According to r2SCAN+rVV10 shifted to the HSE06 gap, KTlGeSe₃ (C2/m) has a refractive index at 589 nm (along b) of 2.80, a refractive index at 589 nm (at 26° from a) of 2.88 and a refractive index at 589 nm (at 59° from c) of 3.05.
According to r2SCAN shifted to the HSE06 gap + SOC, YInI6 (C2) has a refractive index at 589 nm (nearly perpendicular to the ab plane) of 2.35, a refractive index at 589 nm (at 3° from a) of 2.48 and a refractive index at 589 nm (along b) of 2.48.
According to r2SCAN shifted to the HSE06 gap, Ti2ON2 (P1) has a refractive index at 589 nm (at 11° from a) of 3.26, a refractive index at 589 nm (at 33° from c) of 3.32 and a refractive index at 589 nm (at 64° from b) of 3.40.
According to r2SCAN shifted to the HSE06 gap, RuOF₂ (P2₁/c) has a refractive index at 589 nm (along a) of 2.25, a refractive index at 589 nm (perpendicular to the ab plane) of 3.24 and a refractive index at 589 nm (along b) of 4.18.
According to r2SCAN+rVV10 shifted to the HSE06 gap, NaPbErCl₆ (P3̄1c) has a refractive index at 589 nm (across c) of 1.88 and a refractive index at 589 nm (along c) of 1.87.
According to r2SCAN shifted to the HSE06 gap, Ba₃CrPu₂O₉ (P3̄m1) has a refractive index at 589 nm (across c) of 2.53 and a refractive index at 589 nm (along c) of 2.24.
At the r2SCAN shifted to the HSE06 gap level, K₂TiSnO₄ (Pmmn) shows a refractive index at 589 nm (along a) of 1.99, a refractive index at 589 nm (along b) of 2.07 and a refractive index at 589 nm (along c) of 1.93.
At the r2SCAN+rVV10 shifted to the HSE06 gap level, Sr(OH)Br·4H2O (P-1) shows a refractive index at 589 nm (at 33° from b) of 1.60, a refractive index at 589 nm (perpendicular to the ab plane) of 1.61 and a refractive index at 589 nm (at 31° from a) of 1.62.
According to r2SCAN+rVV10 shifted to the HSE06 gap, C₁₅H₁₄N₂OSe (P1̄) has a refractive index at 589 nm (at 41° from b) of 1.69, a refractive index at 589 nm (at 34° from c) of 2.11 and a refractive index at 589 nm (at 30° from a) of 2.44.
At the r2SCAN shifted to the HSE06 gap level, Na₂CeSbS₄ (P2/m) shows a refractive index at 589 nm (nearly perpendicular to the bc plane) of 2.40, a refractive index at 589 nm (at 4° from c) of 2.67 and a refractive index at 589 nm (along b) of 2.70.
At the r2SCAN+U+rVV10 shifted to the HSE06 gap level, CrSiF6·4H2O (P21/c) shows a refractive index at 589 nm (at 30° from a) of 1.41, a refractive index at 589 nm (along b) of 1.44 and a refractive index at 589 nm (at 15° from c) of 1.45.
According to r2SCAN+rVV10 shifted to the HSE06 gap, GdPuCl₆ (C2) has a refractive index at 589 nm (nearly perpendicular to the ab plane) of 1.68, a refractive index at 589 nm (at 5° from a) of 1.73 and a refractive index at 589 nm (along b) of 1.74.